Calculated properties

Formula; Space group; Case; Functional; Remark; Result
bare Mo(110); -; "reaction [C6H5N]H* + Mo(NMe2)4 → [C6H5N]Mo(NMe2)3* + HNMe2 (Mo(NMe2)4 = tetrakis(dimethylamido)molybdenum) at a full inhibitor layer of aniline (bound by aniline → C6H6N* + ½ H2; 2.6 per nm²), less one molecule per cell,, 1.54 nm² cell"; r2SCAN+rVV10; an unconfirmed saddle; "shorter of the two reacting H-N distances at the TS 1.28 Å; max of the two reacting H-N distances at the TS 1.34 Å; shorter of the two reacting Mo-N distances at the TS 2.06 Å; max of the two reacting Mo-N distances at the TS 3.81 Å"
bare (110) face of RuAl; -; "surface Ru atom (bonded to 6 Al and 4 Ru, and to O of the adsorbate; 0.1 Å above the adsorbate-free surface's top heavy atom) beside intact adsorbed H2O2, coverage 1.00 × 10¹⁴ cm⁻²"; r2SCAN+rVV10; at best metastable, as a reacted form is lower; "smallest bonded Ru–Al distance 2.58 Å; d_max(Ru–Al) 2.64 Å; shortest Ru–Ru bond length 3.00 Å; maximum Ru–Ru bond length 3.05 Å; Ru(surface)-O(adsorbate) bond distance 2.22 Å"
hafnon (HfSiO4); -; Al_Si; r2SCAN with HSE06 band edges; "a further charge may be stable; this method missed its lab check"; "highest thermodynamically stable charge state 0.00 e; lowest stable charge state -1 e"
amorphous InGaZnO4; -; O atom (bonded to 1 In, 1 Ga and 2 Zn at 1.91 to 2.19 Å), defect-free quenched configuration #3; r2SCAN with semicore states; "such values missed their lab check; a learned potential made the glass"; C_Q(¹⁷O) 2.57 MHz
α-Pt2Si; -; J ∥ [010] on (101), single crystal, Fuchs-Sondheimer-type diffuse surfaces with p = 0; r2SCAN + a Boltzmann size-effect model; "not checked against measurements; its bulk resistivity comes from a calculation that missed its lab check"; "thin-film resistivity at 295 K and 5 nm thickness 19.0 μΩ cm; thin-film resistivity at 295 K and 10 nm thickness 12.5 μΩ cm; thin-film resistivity at 295 K and 20 nm thickness 8.89 μΩ cm"
BePd3; Cmcm; after r2SCAN structural relaxation, unit cell with a < c < b; HSE06 + Boltzmann transport with a constant mean free path; the same calculation in r2SCAN missed its lab check; "ordinary RH at 295 K (H ∥ a, low-field limit, negative if electron-like) -1.95 ×10⁻¹⁰ m³/C; 295 K ordinary Hall coeff. (low field, B along b, − for electrons, + for holes) -1.80 ×10⁻¹⁰ m³/C; RH (ordinary, B → 0, B ∥ c, T = 295 K, negative if electron-like) -1.34 ×10⁻¹⁰ m³/C; orientation-averaged normal Hall coefficient at 295 K (low field, negative for n-type conduction) -1.70 ×10⁻¹⁰ m³/C"
MgO; Fm-3m; B on Mg's site; DD-RSH-CAM; this method missed its lab check; "highest thermodynamically stable charge state 1 e; lowest stable charge state -1 e"
the gas-phase reaction Rh(thd)(cod) + H2 → RhH(cod) + Hthd; -; cod: 1,5-cyclooctadiene, thd: 2,2,6,6-tetramethyl-3,5-heptanedionato; transition-state theory on ωB97M(2)//PBE0-D3(BJ); "not checked against measurements; the saddle lies below the separated products; oxidative addition wasn't searched"; "lg(k′/s⁻¹) at 200 °C and 100 Pa coreactant partial pressure, pseudo-first-order -9.9; lg(k′/s⁻¹) at 300 °C and 100 Pa coreactant partial pressure, pseudo-first-order -6.8; lg(k′/s⁻¹) at 400 °C and 100 Pa coreactant partial pressure, pseudo-first-order -5.2"
amorphous In-Ga mixed oxide with a molar In-to-Ga ratio of 1:5; -; O atom (bonded to 1 In and 2 Ga at 1.85 to 2.06 Å), defect-free quenched configuration #1; LAK on r2SCAN geometries; "such values missed their lab check; a learned potential made the glass"; C_Q(¹⁷O) 4.75 MHz
gas-phase dissociation MoO2(NMe2)⁻ → MoO(NMe2) + O⁻; -; -; ωB97M-V//ωB97X-D3(BJ); not checked against measurements; dissociation energy D_0 6.66 eV
amorphous Ga-Zn mixed oxide with a molar Ga-to-Zn ratio of 1:2; -; O atom (bonded to 2 Ga and 2 Zn at 1.86 to 2.15 Å), defect-free quenched configuration #1; r2SCAN; "such values missed their lab check; a learned potential made the glass; the sign means little, as η is near 1"; "C_Q(¹⁷O) -2.05 MHz; EFG tensor asymmetry 0.90"
an extra Na atom in organosilicate glass (SiCOH) with one methyl group to three Si; -; charge 0, mean over cells; r2SCAN; "the glass is a bond-switching model; charge or spin leaves the guest in some cells"; "Bader atomic charge of Na at the TS of the hop 0.63 e; M_tot (migration transition state) 1 μ_B; closest-atom distance from Na in the transition-state configuration for migration 2.43 Å; strain energy of the amorphous host at the migration saddle point 0.18 eV"